Crystal & Space group & System & Functional & Remark & Surface energy [J/m2] \\
\hline
Tl$_{2}$Ba$_{5}$Mn$_{5}$(SO$_{4}$)$_{12}$ ($\bar{1}$11) surface & P1 & - & r2SCAN+U & may be polar & 0.43 \\
Cs3SbSe3 & P213 & (110) surface & r2SCAN+rVV10 & - & 0.25 \\
ScTiAl$_{4}$ (311) surface & F$\bar{4}$3m & - & r2SCAN meta-GGA & - & 1.50 \\
As15Te2S16Br15 & P1 & (100) surface & r2SCAN+rVV10 & - & 0.22 \\
Na$_{2}$Ba$_{3}$Sr$_{3}$Ca$_{2}$B$_{6}$N$_{12}$ (12$\bar{3}$2) surface & R$\bar{3}$m & - & r2SCAN meta-GGA & - & 0.90 \\
NiAg$_{4}$O (001) surface & I4/mmm & - & r2SCAN meta-GGA & - & 0.60 \\
Fe$_{3}$AlSi$_{2}$ (103) surface & P4/mmm & non-spin-polarized & r2SCAN meta-GGA & - & 2.45 \\
KNaNb$_{2}$O$_{6}$ (100) surface & P4mm & - & r2SCAN meta-GGA & - & 1.17 \\